First-principles data

| Crystal | Symmetry | Case | Method | Energy relative to the unstrained cell [meV/atom] | Mean in-plane stress, positive in tension [GPa] |
|---|---|---|---|---|---|
| CoNi₄Si₁₀ | Immm | +2.4% biaxial strain in the (001) plane | PET-OMat-S (machine-learned potential) | 9.740 | 4.918 |
| KSrHfBiO6 | F-43m | +2.25% biaxial strain in the (001) plane | PET-OMAD-S (machine-learned potential) | 13.90 | 6.740 |
| HfZr₂SnO₈ | Amm2 | -1% biaxial strain in the (010) plane | DFT (PBE) | 1.829 | -2.328 |
| hafnium zirconate | Pban | +2% biaxial strain in the (100) plane | DFT (PBE) | 9.504 | 6.566 |